Calculated properties

## bare anatase TiO2(101), I atom (bonded to Hf, and to Ti of the surface; one of 3 alike) of intact adsorbed HfI4, coverage 0.86 per nm²
r2SCAN on r2SCAN+rVV10 geometries results
ground-state Bader charge of I: -0.46 e
q_Bader(I) with the core hole (hole charge included): 0.11 e
Bader electrons gained by the adsorbate upon core-hole creation (overestimates the charge transfer): 0.30